Simulation summary

When dilithium selenide in P4/nmm, tetragonal is calculated with time-dependent LDA, the main peak of electron energy loss by TDDFT is 15.3 eV.

We ran time-dependent LDA on Eu2OsRh4B4 in Fmmm, orthorhombic and found that its main peak of electron energy loss by TDDFT is 31.1 eV.

We ran time-dependent LDA on Li2PbSiS4 in I-42m, tetragonal and found that its main peak of electron energy loss by TDDFT is 18.1 eV.

We ran time-dependent LDA on Li2NpS3 in Cmmm, orthorhombic and found that its main peak of electron energy loss by TDDFT is 17.2 eV.

When η-Hf3N2 is calculated with time-dependent LDA, the main peak of electron energy loss by TDDFT is 20.8 eV.

We ran time-dependent r2SCAN on ThUBe26 in F432 and found that its main peak of electron energy loss by TDDFT is 18.1 eV.

When Cs2MgBeCl6 in Fm-3m, cubic is calculated with time-dependent LDA, the main peak of electron energy loss by TDDFT is 22.3 eV.

When Re3BeAlSi4 in P4/nmm, tetragonal is calculated with time-dependent LDA, the main peak of electron energy loss by TDDFT is 22.4 eV.

We ran time-dependent LDA on BaRh6P4 in P-6m2, hexagonal and found that its main peak of electron energy loss by TDDFT is 25.9 eV.

We ran time-dependent r2SCAN on W2ReOs4BeB2 in P4/mbm, tetragonal and found that its main peak of electron energy loss by TDDFT is 28.4 eV.

When SrRu2O6 in P-31m, trigonal is calculated with time-dependent LDA, the main peak of electron energy loss by TDDFT is 30.3 eV.

When Ba2OsH6 in Fm-3m, cubic is calculated with time-dependent LDA, the main peak of electron energy loss by TDDFT is 25.3 eV.

We ran time-dependent r2SCAN on Li2SiS3 in Imm2 and found that its main peak of electron energy loss by TDDFT is 18.7 eV.

When cubic perovskite CsCaCl3 in Pm-3m is calculated with time-dependent r2SCAN, the main peak of electron energy loss by TDDFT is 21.1 eV.

When CoBe in Pm-3m is calculated with time-dependent LDA, the main peak of electron energy loss by TDDFT is 25.1 eV.

We ran time-dependent LDA on TaTc2Be in Fm-3m, cubic and found that its main peak of electron energy loss by TDDFT is 24.7 eV.

We ran time-dependent LDA on LuCrB4 in Cmmm, orthorhombic and found that its main peak of electron energy loss by TDDFT is 22.1 eV.

We ran time-dependent LDA on BeS2 in I-42d, tetragonal and found that its main peak of electron energy loss by TDDFT is 20.5 eV.

When TcRu2RhB6 in P-6m2 is calculated with time-dependent LDA, the main peak of electron energy loss by TDDFT is 27.5 eV.

When MgS2 in R-3m, rhombohedral is calculated with time-dependent LDA, the main peak of electron energy loss by TDDFT is 18.4 eV.

We ran time-dependent r2SCAN on Ru3Al2B2 in Cmmm, orthorhombic and found that its main peak of electron energy loss by TDDFT is 24.6 eV.

We ran time-dependent LDA on Li2MgPH in P4/mbm, tetragonal and found that its main peak of electron energy loss by TDDFT is 15.1 eV.

We ran time-dependent LDA on lithium aluminium chloride in I-4, tetragonal and found that its main peak of electron energy loss by TDDFT is 19.2 eV.

When MoRhSi in Pnma, orthorhombic is calculated with time-dependent LDA, the main peak of electron energy loss by TDDFT is 24.0 eV.